DFT results

Compound, Symmetry, System, Method, Result, experiment
orthorhombic SiS, No. 63, -, r²SCAN+rVV10, density ρ 2.25 g/cm3; E_hull (compound itself excluded from the hull) 76 meV/atom; E_coh per atom 4.44 eV/atom, SiS (phase not stated): density = 1.853 g/cm³ (288 K)
tetragonal Y16HfN19, No. 99, -, r2SCAN, density ρ 5.80 g/cm3; E_hull (compound itself excluded from the hull) 46 meV/atom; E_coh per atom 6.35 eV/atom; electronic DOS g(EF) 0.11 per eV per atom, -
Na2C2O4, P21/c, -, r²SCAN+rVV10, density ρ 2.46 g/cm3; E_coh per atom 5.31 eV/atom, -
tetragonal perovskite TiSnO3, No. 99, -, r²SCAN+U, density ρ 5.37 g/cm3; E_hull (compound itself excluded from the hull) 100 meV/atom, -
monoclinic Sr2Th2FeIr5, No. 12, -, r2SCAN, density ρ 12.55 g/cm3; E_hull (compound itself excluded from the hull) 93 meV/atom; E_coh per atom 6.12 eV/atom; electronic DOS g(EF) 0.61 per eV per atom, -
orthorhombic YZrNi2, No. 38, -, r2SCAN, density ρ 6.82 g/cm3; E_hull (compound itself excluded from the hull) 53 meV/atom; E_coh per atom 5.14 eV/atom; electronic DOS g(EF) 0.74 per eV per atom, -
monoclinic Ta8Mo4SbSe23, No. 8, -, r²SCAN+rVV10, density ρ 8.05 g/cm3; E_hull (compound itself excluded from the hull) 21 meV/atom; E_coh per atom 5.15 eV/atom; electronic DOS g(EF) 0.31 per eV per atom, -
rhombohedral MnPd6Pb, No. 166, -, r2SCAN, density ρ 11.76 g/cm3; E_hull (compound itself excluded from the hull) 23 meV/atom; E_coh per atom 4.15 eV/atom; electronic DOS g(EF) 0.65 per eV per atom, -
trigonal ZnB4N4, No. 157, nonmagnetic calculation, r2SCAN, density ρ 2.45 g/cm3; E_coh per atom 6.15 eV/atom, -
ScHfCuAl3, R-3m, -, r2SCAN, density ρ 6.09 g/cm3; E_hull (compound itself excluded from the hull) 1 meV/atom; E_coh per atom 4.69 eV/atom; electronic DOS g(EF) 0.58 per eV per atom, -
cubic pyrochlore Ca2Ta2O7, -, -, r²SCAN+rVV10, density ρ 6.53 g/cm3; E_coh per atom 7.09 eV/atom, -
L10 PtCd, -, -, r2SCAN, density ρ 15.01 g/cm3; electronic DOS g(EF) 0.254 per eV per atom, -
tetragonal Ni8RuPt7, No. 123, -, r2SCAN, density ρ 15.38 g/cm3; E_hull (compound itself excluded from the hull) 32 meV/atom; E_coh per atom 5.29 eV/atom; electronic DOS g(EF) 1.10 per eV per atom, -
cubic Cu(N2)(PF6), No. 198, -, r²SCAN+rVV10, density ρ 2.53 g/cm3; E_hull (compound itself excluded from the hull) 26 meV/atom; E_coh per atom 4.22 eV/atom, -
cubic NaBaScMoO6, No. 216, -, r2SCAN, density ρ 5.07 g/cm3; E_hull (compound itself excluded from the hull) 72 meV/atom; E_coh per atom 5.81 eV/atom, -
monoclinic Li24V8O31(O2), No. 8, -, r2SCAN, density ρ 2.69 g/cm3; E_hull (compound itself excluded from the hull) 24 meV/atom; E_coh per atom 5.09 eV/atom, -
tetragonal RbNa2Th6Mg8P8N6H, No. 139, -, r2SCAN, density ρ 5.34 g/cm3; E_hull (compound itself excluded from the hull) -8 meV/atom; E_coh per atom 4.72 eV/atom, -
cubic Hf2ReCo, No. 225, -, r2SCAN, density ρ 15.00 g/cm3; E_coh per atom 6.66 eV/atom; electronic DOS g(EF) 0.328 per eV per atom, -
orthorhombic CaPdTl2, No. 63, -, r2SCAN, density ρ 9.59 g/cm3; E_hull (compound itself excluded from the hull) -8 meV/atom; E_coh per atom 3.06 eV/atom; electronic DOS g(EF) 0.46 per eV per atom, -
monoclinic Hf15TaGe16, No. 8, -, r2SCAN, density ρ 11.57 g/cm3; E_hull (compound itself excluded from the hull) 34 meV/atom; E_coh per atom 5.82 eV/atom; electronic DOS g(EF) 0.25 per eV per atom, -
tetragonal Nb2O5, No. 82, -, r2SCAN, density ρ 4.59 g/cm3; E_hull (compound itself excluded from the hull) 6 meV/atom; E_coh per atom 6.75 eV/atom, "Nb2O5 (phase not stated): density = 4.46 g/cm³, cohesive energy = 6.79 eV per atom"
tetragonal Li2Sr3Sc2O5Te2, No. 139, -, r2SCAN, density ρ 4.66 g/cm3; E_hull (compound itself excluded from the hull) 78 meV/atom; E_coh per atom 5.31 eV/atom, -
monoclinic Cu2Mg3GeO6, No. 12, -, r2SCAN, density ρ 4.82 g/cm3; E_coh per atom 4.86 eV/atom, -
cubic Nb2N3, No. 206, -, r2SCAN, density ρ 6.48 g/cm3; E_hull (compound itself excluded from the hull) 85 meV/atom; E_coh per atom 6.50 eV/atom; electronic DOS g(EF) 0.53 per eV per atom, -